DFT results

crystal & symmetry & case & theory & result & experiment \\
\hline
monoclinic Ta2S5 (tantalum sulfide) & P2/m & at 3 GPa & r2SCAN & crystal density 5.242 g/cc; average nearest-neighbor distance ⟨d_NN⟩ 2.361 angstrom; min. NN distance for Ta 2.323 angstrom & - \\
monoclinic BaSiF6 & P2/m & - & r2SCAN & crystal density 4.225 g/cc; average nearest-neighbor distance ⟨d_NN⟩ 1.985 angstrom; cell length a 4.622 angstrom; lattice constant b 3.454 angstrom; c-axis length 7.001 angstrom; interaxial angle β in the conventional cell 100.8 ° & BaSiF6 (R-3m): density = 4.29 g/cm³ (294 K) \\
rhombohedral SnIn2Se2Te2 & R3m & - & rev-vdW-DF2 & crystal density 6.343 g/cc; average nearest-neighbor distance ⟨d_NN⟩ 2.862 angstrom; cell length a 4.189 angstrom; c-axis length 39.36 angstrom; average nearest-neighbor distance at the 6-coordinate In site 2.975 angstrom & - \\
orthorhombic HfSn3O8 (hafnium tin oxide) & Amm2 & - & PBEsol & crystal density 8.111 g/cc; average nearest-neighbor distance ⟨d_NN⟩ 2.032 angstrom; cell length a 3.518 angstrom; lattice constant b 7.221 angstrom; c-axis length 10.68 angstrom; average nearest-neighbor distance at the 4-coordinate Sn site 2.043 angstrom & - \\
AlSb & P63/mmc & - & r2SCAN & crystal density 5.287 g/cc; average nearest-neighbor distance ⟨d_NN⟩ 2.861 angstrom; cell length a 4.135 angstrom; c-axis length 6.308 angstrom; min. NN distance for Al 2.861 angstrom & AlSb (zincblende, F-43m): density = 4.25 g/cm³ \\
tetragonal Fe-Ag compound FeAg & P4/mmm & - & PBE & crystal density 9.038 g/cc; average nearest-neighbor distance ⟨d_NN⟩ 2.721 angstrom; cell length a 2.721 angstrom; c-axis length 4.062 angstrom; average nearest-neighbor distance at the 12-coordinate Ag site 2.772 angstrom & - \\
tetragonal Ba2ScNbO6 (barium scandium niobium oxide) & P4/mmm & - & PBEsol & crystal density 6.130 g/cc; average nearest-neighbor distance ⟨d_NN⟩ 2.161 angstrom; cell length a 4.088 angstrom; c-axis length 8.243 angstrom; average nearest-neighbor distance at the 6-coordinate Sc site 2.091 angstrom & - \\
orthorhombic Ag3In3BiSb (silver indium bismuth antimonide) & Pmm2 & - & PBEsol & crystal density 8.827 g/cc; average nearest-neighbor distance ⟨d_NN⟩ 2.911 angstrom; cell length a 4.424 angstrom; lattice constant b 6.013 angstrom; c-axis length 7.063 angstrom; average nearest-neighbor distance at the 6-coordinate Bi site 3.091 angstrom & - \\